Simulation summary

| crystal | case | theory | remark | formation energy with Fermi level at valence band top (charge 0) [eV] | formation energy with Fermi level at valence band top (charge -1) [eV] | formation energy with Fermi level at valence band top (charge -2) [eV] |
|---|---|---|---|---|---|---|
| velikite (SnHgCu2S4) | Hg vacancy (V_Hg), Δμ at the growth limit of lowest defect ΔH_f | r2SCAN with HSE06 band edges | further charges may be stable | 1.95 | 1.98 | 2.12 |